Simulation summary

r²SCAN+rVV10 gives Cu₂Rb₃Ge₂Cl₁₃ in Pmm2, orthorhombic a formation energy from the elements of -1.38 eV atom⁻¹. DFT-r2SCAN predicts that IrPtLi₂Te₄ in P3̄m1, trigonal has a V/N of 22.7 Å^3/atom.